Crystal  Space group  System  Theory  Net spin on all the Ca atoms [electrons]  Net spin on all the Ga atoms [electrons]  Net spin on all the N atoms [electrons]  Net spin on all the Si atoms [electrons]
wurtzite GaN  P63mc  Ca on Ga's site next to Si on Ga's site, charge +1, spin 1/2, about C1 symmetry  r²SCAN on HSE06 geometries  0.04  -0.03  0.99  0.00